Calculated properties

r2SCAN meta-GGA gives a Ga atom (bonded to 4 O; 2.66 Å from the defect) at interstitial H (charge -1; as a hydroxyl; nearest metals Ga at 2.3 Å, Zn at 2.4 Å, Ga at 2.5 Å, Ga at 2.6 Å and Ga at 2.7 Å) in amorphous oxide of Ga and Zn in the atomic ratio 5:1 (remark: not checked against measurements; a learned potential made the glass; metals trap two of the electrons, and in HSE06 such forms are almost never as stable as charge +1; includes a lasting rearrangement of the glass; without the cell's charged background, about 0.2 eV higher per unit of positive charge; with the core hole its sign may differ) an initial-state ΔBE(Ga 1s) vs. the Ga mean in the defect-free film of 0.26 eV and a Ga 1s binding energy shift in the initial-state approximation, relative to the same atom without the defect of -0.05 eV.
r2SCAN meta-GGA predicts that an ordered alloy with Ga substituting for 1 of 4 In atoms in InP (indium phosphide) (F-43m) (neutral In3GaP4 cell of symmetry P-43m, in tension along [111], other stresses relaxed) (remark: on a k-mesh that may miss the band edges) has a computed HOMO–LUMO gap under 12.5% tensile strain (zero if the dopant introduces carriers) of 0.14 eV, a computed HOMO–LUMO gap under 13.2% tensile strain (zero if the dopant introduces carriers) of 0.11 eV, a computed HOMO–LUMO gap under 14.1% tensile strain (zero if the dopant introduces carriers) of 0.10 eV, a computed HOMO–LUMO gap under 14.6% tensile strain (zero if the dopant introduces carriers) of 0.11 eV, a computed HOMO–LUMO gap under 14.8% tensile strain (zero if the dopant introduces carriers) of 0.14 eV and a computed HOMO–LUMO gap under 15% tensile strain (zero if the dopant introduces carriers) of 0.17 eV.
r2SCAN+rVV10 predicts that polar orthorhombic (Pca21) HfO2 with Ce on 6.25% of the cation sites ((001) film at -3% biaxial strain, one quasi-random Hf30Ce2O64 cell, uniform polarization reversal with oxygen crossing the cation planes, through Pbcm) has an anion switching displacement relative to the cations (mean) of 0.701 Å and an effective charge of an anion over its travel of -1.96 e.
r2SCAN on r2SCAN+rVV10 geometries predicts that a surface O atom (bonded to Ga and In, and to Zn of the adsorbate; 1.0 Å below the adsorbate-free surface's top heavy atom; one of 2 alike) beside reacted ZnEt2 (split into C2H5Zn (on O) and C2H5 (on In)) on bare amorphous InGaZnO₄ substrate (coverage 0.86 per nm²) (remark: one small patch, and a learned potential made the glass; other products may be lower) has an O Bader charge (ground state) of -1.27 e, a Bader charge of O with the core hole (hole charge included) of -0.78 e and a CLS_max − CLS_min for O 1s over like atoms (initial state) of 0.27 eV.
rev-vdW-DF2//r2SCAN+rVV10 gives tetrakis(dimethylamido)hafnium adsorbed on a full inhibitor layer of trichloro(propyl)silane (bound by Si(nPr)Cl3 → SiC3H7Cl* + 2 Cl*; 1.3 per nm²), less one molecule per cell, on bare Ru(0001) (1.57 nm² cell) (remark: not checked against measurements; the inhibitors move aside, over an unknown barrier) a molecular ΔE_ads (negative for binding) of -3.24 eV.
r2SCAN meta-GGA gives Cr_Ga at an (a+c)-type threading mixed dislocation in GaN (gallium nitride) (P6₃mc) (Burgers vector 1/3⟨11-23⟩, line along [0001], glide plane (1-100), lowest core structure found, one defect per 10.4 Å of line) (remark: this method missed its lab check in Si; may not be converged with the cell's size) a dislocation binding energy with the Fermi level at the middle of the band gap, positive if attractive, defect charge +1 in the bulk and 0 at the dislocation core of 0.84 eV, a dislocation binding energy of the defect with charge +1, positive if attractive of 0.96 eV and a dislocation binding energy of the defect with charge 0, positive if attractive of 1.48 eV.
r2SCAN meta-GGA predicts that P solute atom in the Σ7 (321)/[-111] symmetric tilt GB in face-centred cubic Rh (substituting for Rh 1.4 Å from the boundary plane, one solute atom per 0.81 nm²) (remark: this method missed its lab check) has a segregation energy relative to a substitutional site in bulk Rh (negative = favorable segregation) of -0.81 eV.
binary-encounter-Bethe (BEB) theory on Hartree-Fock orbitals with an ωB97M-V threshold predicts that gaseous TiCl3(NHtBu) (name: (tert-butylamido)trichlorotitanium) (remark: not checked against measurements; Hartree-Fock's electronic state may differ from DFT's) has a maximum total EI cross section of 23.9 Å² and an electron energy at the peak of the ionisation cross section of 76 eV.
RPBE//PBE0-D3(BJ) predicts that the gas-phase reaction AlH2I → AlI + H2 (remark: not checked against measurements) has an enthalpy change for the reaction at 298 K of 47.9 kJ mol⁻¹.
r2SCAN meta-GGA predicts that an O atom (bonded to 1 In and 2 Ga; 2.98 Å from the defect) at an O vacancy (charge 0; the missing O was bonded to 3 In and 1 Ga; nearest metals Ga at 1.8 Å, In at 1.8 Å, In at 2.2 Å, In at 2.5 Å and Ga at 3.3 Å) in amorphous oxide of In and Ga in the atomic ratio 1:1 (remark: not checked against measurements; a learned potential made the glass; with the core hole its sign may differ) has an initial-state ΔBE(O 1s) vs. the O mean in the defect-free film of -0.06 eV and an O 1s binding energy shift in the initial-state approximation, relative to the same atom without the defect of -0.04 eV.
r2SCAN meta-GGA gives an O atom (bonded to 4 In at 2.10 to 2.34 Å) in amorphous In-Ga oxide (In:Ga = 2:1) (defect-free, quenched sample 1) (remark: such values missed their lab check; a learned potential made the glass) a ¹⁷O quadrupolar coupling constant C_Q of -2.00 MHz and an asymmetry parameter η of the electric field gradient tensor of 0.78.
r2SCAN-D4//ωB97X-D3(BJ) gives the gas-phase dissociative electron attachment e⁻ + GeMe3 → GeMe2 + CH3⁻ (remark: not checked against measurements; a structure keeps a stray imaginary mode) a 0 K thermochemical threshold energy of 2.19 eV.
one-shot HSE06 on r2SCAN+rVV10 orbitals and geometries predicts that a free-standing (-111) film of 6 cation layers cut from monoclinic (P21/c) ZrO2 (bare, doped with 2 Gd for Zr and 1 O vacancy per 44 Å² cell, dopants in the second cation layer) (remark: not checked against measurements) has a dopant formation energy with bixbyite Gd₂O₃ as source and monoclinic ZrO₂ as sink of 0.341 eV per Gd.
transition-state theory on ωB97M-V//r2SCAN+rVV10 predicts that the reaction O-[C4H12NSi]* + Ru(EtCp)2 → O-Ru(EtCp)* + [C4H12NSi]EtCp (Ru(EtCp)2 = bis(ethylcyclopentadienyl)ruthenium) at a full inhibitor layer of bis(dimethylamino)dimethylsilane (bound by SiMe2(NMe2)2 + H* → SiC4H12N* + C2H7N; 1.8 per nm²) on amorphous Al₂O₃ with 7.2 OH/nm² (1.11 nm² cell, gas at 10 Pa) (remark: not checked against measurements; from a constrained structure, not a true saddle; one patch of a glass that a learned potential made; the final products' energy is unknown; the slab has a lower form; with estimated vibrations) has a log10 of the net rate per site in s⁻¹ at 150 °C, ignoring competing reactions of -68.1, a log10 of the net rate per site in s⁻¹ at 250 °C, ignoring competing reactions of -55.6 and a log10 of the net rate per site in s⁻¹ at 350 °C, ignoring competing reactions of -47.1.
LAK on r2SCAN geometries gives an O atom (bonded to 4 Zn; 3.04 Å from the defect) at an O vacancy holding two H (charge +2; as one H on metal and a hydroxyl; the missing O was bonded to 1 In, 1 Ga and 2 Zn; nearest metals Ga at 1.9 Å, Zn at 2.0 Å, Zn at 2.2 Å, In at 3.1 Å and Ga at 3.5 Å) in amorphous InGaZnO_x (In/Ga/Zn molar ratio 1/3/6) (remark: such values missed their lab check; a learned potential made the glass) a ¹⁷O quadrupolar coupling constant C_Q of 1.67 MHz.
rev-vdW-DF2 predicts that the reaction CH3CC* → CH2CC* + H* on Si-terminated hexagonal MoSi2(10-11) has a dTS(C-H), breaking bond of 1.69 Å, a transition-state imaginary-mode wavenumber with immobile slab atoms, sign dropped of 1194 cm^-1, a q_Bader(ads) at the TS of -2.54 e and a zero-point energy correction to the forward activation energy of -0.20 eV.